* ferroelectric LiNbO3 (#161), Ag on the Li site: r²SCAN (remark: this charge state isn't settled) Q_Bader(Ag), q = +2 1.25 e, Q_Bader(Ag), q = -1 0.68 e